Computed values

Task: estimate the WC result for V<sub>3</sub>Te (Pm-3n).
Answer: average DOS within approximately ±0.4 eV of the Fermi level 0.659 states/eV per atom, G<sub>VRH</sub> 101.2 GPa, Young's modulus (Voigt–Reuss–Hill average) 257.4 GPa, second-order elastic constant C<sub>11</sub> 350.7 GPa, second-order elastic constant C<sub>12</sub> 106.7 GPa and second-order elastic constant C<sub>44</sub> 89.33 GPa

Q: What does LAK give for W on the Nb site (16-fold site) in Be<sub>3</sub>Nb (R-3m) (substituted fraction x = 1/12) (remark: doubtful: the average over energy may be far from the value at the Fermi level itself, and can even change the other way)?
A: The average DOS within approximately ±0.4 eV of the Fermi level is 0.252 states/eV per atom.

Task: estimate the HSE06 result for a neutral Ga interstitial in Sr4RuGaO8 (Cmmm) (28-atom cell) (remark: not the ground state).
Answer: total spin magnetic moment of the cell 3 μ_B

Task: estimate the PBEsol result for a neutral O vacancy (3-fold site) in SrAlVO5 (C2/c) (32-atom cell, from the pure elements).
Answer: formation enthalpy 4.77 eV

Q: What does MACE-MPA-0+D3(BJ) (machine-learned potential) give for CuIrS<sub>2</sub> (C2/m)?
A: The volume is 16.5 Å³ per atom.

Q: What does LDA give for ZnSn2Bi (R3m) (remark: doubtful: it includes the strain energy of another functional's geometry)?
A: The heat of formation is 0.11 eV atom⁻¹.

Q: What does HSE06 give for the (110) face of InSnI<sub>3</sub> (C2/m) (8.6 Å thick layer)?
A: The calculated minimum direct energy gap is 2.743 eV.

Q: What does N12 give for a (100) surface slab of Fe<sub>2</sub>Co<sub>3</sub>Ni<sub>2</sub> (roughly 8 angstroms thick, using the ordered phase's crystallographic axes, outermost iron atoms replaced by manganese)?
A: The magnetic moment per atom is 1.75 μ_B/atom.

Task: estimate the r2SCAN result for a neutral Pb vacancy (site 1 of 2) in Pb2TiSnO6 (R3) (30-atom cell).
Answer: average displacement of first-nearest-neighbor atoms away from the defect site 0.125 Å and largest host-atom relaxation distance 1.265 Å

Task: estimate the r2SCAN+rVV10 result for Se on the Cl site (next to 2 Cd and 2 Sr) in SrPbCdO<sub>2</sub>Cl<sub>2</sub> (Cm) (substituted fraction x = 1/8).
Answer: total spin magnetic moment of the cell 1 μ_B and maximum local spin moment 0.333 μ_B

Experiment gives Zr3Au (Pm-3n) a = 5.482 Å (A15).
Q: What does r2SCAN give for A15 Zr<sub>3</sub>Au (Pm-3n)?
A: The unit cell dimension a is 5.510 Å.

Task: estimate the HSE06 result for a neutral O interstitial in Zr4AlN2 (Cmcm) (28-atom cell, from the pure elements) (remark: doubtful: it includes the strain energy of another functional's geometry).
Answer: formation enthalpy -3.61 eV

Q: What does HSE06 give for the (001) surface of FePt3Ga (C2/c) (4.4 Å film)?
A: The magnetic moment per atom is 0.86 μ_B/atom.

Task: estimate the HSE06 result for RuIrNi<sub>2</sub>Al<sub>4</sub> (R-3m).
Answer: average DOS within approximately ±0.2 eV of the Fermi level 0.420 states/eV per atom

Q: What does r2SCAN+rVV10 give for a neutral Fe monovacancy in TlFeS<sub>2</sub> (C2/m) (32-site supercell) (remark: doubtful: the cells may be in different spin or electronic states, so their differences needn't come from the stated change)?
A: The average DOS within approximately ±0.4 eV of the Fermi level is 0.359 states/eV per atom.

Q: What does r2SCAN give for NbCoP (P31m)?
A: The unit cell dimension a is 6.032 Å and the c is 3.631 Å.

Q: What does r2SCAN give for Hf<sub>4</sub>Zr<sub>2</sub>GaBi<sub>2</sub> (Amm2)?
A: The volume is 22.2 Å³ per atom.

Task: estimate the PET-OMAD-S (machine-learned potential) result for Ba on the La site in LaIrAl<sub>6</sub> (P4/mmm) (substituted fraction x = 1/4).
Answer: energy of substitution 0.59 eV

Q: What does HSE06 give for the (001) face of CaIr<sub>4</sub>Si<sub>2</sub> (P4<sub>2</sub>/mnm) (9.6 Å thick layer) (remark: doubtful: it includes the strain energy of another functional's geometry)?
A: The surface energy σ is 2.40 J/m^2.

Task: estimate the mBEEF result for the (11-20) face of Cs<sub>2</sub>SnHgBr<sub>6</sub> (R-3) (12.0 Å thick layer).
Answer: E<sub>vac</sub> − E<sub>VBM</sub> 5.96 eV

Task: estimate the SOGGA result for a neutral I-on-Te antisite in K<sub>2</sub>TeBr<sub>4</sub>I<sub>2</sub> (C2/m) (supercell size: 36 atoms, reference: pure elements) (remark: doubtful: it includes the strain energy of another functional's geometry).
Answer: formation enthalpy 2.14 eV

Q: What does HSE06 give for the (001) face of Sc<sub>3</sub>Se<sub>2</sub>S (Immm) (11.4 Å thick layer) (remark: doubtful: it includes the strain energy of another functional's geometry)?
A: The surface energy σ is 0.67 J/m^2.

Q: What does PBEsol give for Ga substituting for Al in CuAlSSe (I212121) (1 in 8)?
A: The energy of substitution is 0.74 eV.

Q: What does r2SCAN+D3(BJ) give for an isolated sheet of SiAsS (P-1) (2 ML)?
A: The electron effective mass m* is 0.35 mₑ.